Calculated properties

1. bare bixbyite In2O3(111), surface In atom (bonded to 5 O, and to O of the adsorbate; 0.9 Å below the adsorbate-free surface's top heavy atom; one of 2 alike) beside reacted acetylacetone (enol) (split into C5H7O2 (on In) and H (on O)), coverage 0.56 per nm²: r2SCAN+rVV10 (remark: other products may be lower) smallest bonded In–O distance 2.13 Å, largest bonded In–O distance 2.31 Å, interatomic distance of the In-O bond (substrate to adsorbate) 2.20 Å